Simulation summary

HSE12s predicts that monoclinic ordered Si$_{0.5}$Ge$_{0.25}$Sn$_{0.25}$ (space group Cm, no. 8) (-1% uniaxial strain along [010]) has a theoretical lowest direct bandgap of 0.632 eV.
HSE06+D3(BJ) gives monoclinic InSiS$_3$ (space group C2/m, no. 12) a direction-averaged hole mass m$_h$ (harmonic mean) of 1.093 m_0, a G$_{VRH}$ of 18.28 GPa, a Hill-averaged Young's modulus of 47.32 GPa and a ν$_H$ of 0.295.